DFT results

Crystal, Case, Functional, Remark, Result
adsorbate-free α-quartz SiO2(0001) slab capped by siloxane linkages, "reaction SiH(NMe2)3 → SiH(NMe2)2* + NMe2* (dissociative adsorption), calculated in a cell of 1.44 square nanometers", rev-vdW-DF2//r²SCAN+rVV10, not checked against measurements, adsorption energy before reaction (negative if bound) -0.46 eV
H:Si(001)-2×1, "reaction CH3(g) + H* → CH4(g) (abstraction by a radical) at a surface Si atom, calculated in a cell of 2.36 square nanometers", rev-vdW-DF2//r²SCAN+rVV10, not checked against measurements, "adsorption energy before reaction (negative if bound) -0.14 eV; reaction energy (from the separated reactants to the separated products) -1.30 eV; reaction energy (from the separated reactants to the adsorbed products, before desorption) -1.44 eV; desorption energy of the gaseous product 0.14 eV"